crystal	case	theory	remark	lower limit of log10 of the uptake rate on Cu(111) over that on SiO2 (150 °C)	upper limit of log10 of the uptake rate on Cu(111) over that on SiO2 (150 °C)
clean Cu(111) vs. amorphous SiO₂ with 4.1 OH/nm²	initial uptake of methoxo(methyl)bis(methylcyclopentadienyl)hafnium after the inhibitor acetic acid (100 Pa; a full layer wherever it stays), precursor partial pressure 10 Pa	transition-state theory on optB88-vdW//r2SCAN+rVV10 (no better than guessing on published processes)	r2SCAN+rVV10 missed its lab check on sticking probabilities; first steps on ideal surfaces, not a film's selectivity; one patch of a glass that a learned potential made; the limits are for a further step that takes 1 s or no time; the reference surface relaxed to a lower form; the slab has a lower form; this approach missed its lab check on selectivity; uptake on Cu(111) is rough; uptake on SiO2 may be too low	-15.7	-13.4